| Crystal | Space group | Case | Method | Remark | Average DOS within approximately ±0.4 eV of the Fermi level [states/eV per atom] |
|---|---|---|---|---|---|
| HfZr2Nb2O10 | R-3m | +2% biaxial strain in the (0001) plane | r2SCAN+rVV10 | doubtful | 0.515 |
| orthorhombic TiNbSi₄ | Pmma | - | revPBE | - | 0.363 |
| AlTaTe4 | P-6m2 | - | DFT-PBEsol | - | 0.635 |
| orthorhombic Ta₂TiMoS₈ | Pmm2 | - | rev-vdW-DF2 | - | 0.622 |